Computed values

Compound & Case & Method & Remark & Arrhenius E$_{a}$ for molecular desorption at 250 °C [eV] & Base-10 logarithm of the rate constant for desorption of the intact molecule in s⁻¹ at 150 °C & Base-10 logarithm of the rate constant for desorption of the intact molecule in s⁻¹ at 250 °C & Base-10 logarithm of the rate constant for desorption of the intact molecule in s⁻¹ at 350 °C & Base-10 logarithm of the rate constant for desorption of the intact molecule in s⁻¹ at 450 °C \\
\hline
amorphous SiO2 with 4.1 Si-CH3 per nm² & bis(ethylbenzene)molybdenum adsorbed, 1.45 nm² cell & transition-state theory on HSE06-D3(BJ)//r²SCAN+rVV10 & not checked against measurements; one patch of a glass that a learned potential made; the slab may have a lower form & 0.70 & 9.5 & 11.1 & 12.2 & 13.0 \\